{"compound": "Al4AsBi3", "space_group": "#25", "system": "using the Al4AsSb3 cell parameters", "method": "HSE06 hybrid DFT", "average nearest-neighbor distance [angstrom]": 2.560, "mean bond length between the Bi site and its 4 nearest neighbours [angstrom]": 2.673}
{"compound": "CuIrScMg", "space_group": "#216", "method": "revTPSS", "mean density of states in a window of roughly ±0.2 eV centred on E_F [states/eV per atom]": 0.538, "average electron speed at the Fermi level [10⁵ m/s]": 5.014}
{"compound": "AlCu2Ru", "space_group": "#216", "method": "vdW-DF-C09", "mean density of states in a window of roughly ±0.2 eV centred on E_F [states/eV per atom]": 0.374, "average electron speed at the Fermi level [10⁵ m/s]": 5.044}
{"compound": "ScInN2", "space_group": "R-3m", "method": "r2SCAN meta-GGA", "calculated minimum direct energy gap [eV]": 1.923}
{"compound": "SnV4N2Se", "space_group": "#187", "method": "r2SCAN meta-GGA", "remark": "doubtful", "mean density of states in a window of roughly ±0.2 eV centred on E_F [states/eV per atom]": 0.531, "largest atomic spin magnetic moment [Bohr magnetons]": 1.419}
{"compound": "TaWMo2S8", "space_group": "P3m1", "system": "+1.5% biaxial strain in the (0001) plane, other dimensions held", "method": "MVS", "mean density of states in a window of roughly ±0.4 eV centred on E_F [states/eV per atom]": 0.176}
{"compound": "Hf2NbTe6", "space_group": "P-31m", "method": "SCAN", "remark": "doubtful: it includes the strain energy of another functional's geometry", "E_mix (ref. HfTe2 and NbTe2, both P-3m1) [meV atom⁻¹]": 36.64}
{"compound": "TlSrCsI6", "space_group": "#149", "method": "M05", "calculated minimum direct energy gap [eV]": 2.914}
{"compound": "Al4InPAs4", "space_group": "#8", "method": "HSE06 hybrid DFT", "unit-cell parameter a [angstrom]": 13.41, "lattice constant b [angstrom]": 4.044, "lattice constant c [angstrom]": 9.921, "D_calc [g cm⁻³]": 3.927, "average nearest-neighbor distance [angstrom]": 2.443, "lattice angle β of the conventional cell [degrees]": 119.6}
{"compound": "Y2GaScN4", "space_group": "#65", "method": "PET-OMAD-S (machine-learned potential)", "enthalpy of formation [eV atom⁻¹]": -1.36}
{"compound": "V3HfB8", "space_group": "#191", "method": "DFT (PBEsol)", "mean density of states in a window of roughly ±0.4 eV centred on E_F [states/eV per atom]": 0.341, "shear modulus (VRH average) [GPa]": 254.6, "polycrystalline Young's modulus (Hill) [GPa]": 589.7, "C11 [GPa]": 678.1, "C12 [GPa]": 107.0, "C13 [GPa]": 134.3}
{"compound": "ordered Sn0.5Ge0.5O", "space_group": "#99", "method": "HSE06 hybrid DFT", "calculated band gap E_g [eV]": 1.47}
{"compound": "MgV4AlC2", "space_group": "P-6m2", "method": "r2SCAN+SOC", "enthalpy of formation [eV atom⁻¹]": -0.47}
{"compound": "InGa3Te3S", "space_group": "P3m1", "system": "+2% biaxial strain in the (0001) plane", "method": "MN15", "calculated minimum direct energy gap [eV]": 2.037}
{"compound": "Mn2CoGe", "space_group": "F-43m", "system": "-1.5% uniaxial strain along [001]", "method": "DFT (PBEsol)", "lowest optical-branch frequency at the BZ center (negative for an imaginary mode) [cm-1]": 217.5}
{"compound": "SnTiS2Se2", "space_group": "#1", "method": "DFT-LDA", "remark": "doubtful", "mean density of states in a window of roughly ±0.4 eV centred on E_F [states/eV per atom]": 0.322}